Computed values

Formula	Space group	Theory	Result	expt.
O3Re	Pm-3m	r2SCAN meta-GGA	mass density 7.40 g/cm³; decomposition energy (negative if stable) -329 meV/atom; DOS(EF) 0.26 per eV per atom	O3Re (cubic, Pm-3m): density 7.424 g/cm³ (293 K, X-ray density)
AgF6Hg2Sb	P-31m	r²SCAN+rVV10	mass density 7.93 g/cm³; decomposition energy (negative if stable) 16 meV/atom; E_coh 3.10 eV atom⁻¹; DOS(EF) 0.08 per eV per atom	-
C4MoTa3	P3m1	r2SCAN meta-GGA	mass density 12.79 g/cm³; E_coh 7.96 eV atom⁻¹; DOS(EF) 0.25 per eV per atom	-
Cd2Cl7Cs3	I4/mmm	r²SCAN+rVV10	mass density 3.90 g/cm³; decomposition energy (negative if stable) -1 meV/atom; E_coh 3.13 eV atom⁻¹	-
Li2AuSb	R3m	r²SCAN+rVV10	mass density 7.06 g/cm³; decomposition energy (negative if stable) 33 meV/atom; E_coh 2.99 eV atom⁻¹; DOS(EF) 0.02 per eV per atom	-
CsInTe2	I-4m2	r²SCAN+rVV10	mass density 5.29 g/cm³; decomposition energy (negative if stable) 42 meV/atom; E_coh 2.99 eV atom⁻¹	-
CCl4	P-43m	optB86b-vdW	mass density 1.84 g/cm³; decomposition energy (negative if stable) 40 meV/atom	-
B2Ir3La	P6/mmm	r²SCAN+rVV10	mass density 14.82 g/cm³; decomposition energy (negative if stable) 29 meV/atom; E_coh 7.31 eV atom⁻¹; DOS(EF) 0.31 per eV per atom	-